Calculated properties

Q: What does r2SCAN + one-dimensional multiphonon theory with HSE06 coupling give for Cl on P's site in zinc-blende GaP (space group F-43m) (net spin 1 μB at charge +1 and 0 μB at charge 0) (remark: one charge is never the lowest (negative U); one vibration describes it poorly; from an extrapolated curve; such values missed their lab check badly, and real capture can be far faster)?
A: The direct NMP hole capture cross section, 300 K, charge state 0 is 7.4e-15 cm².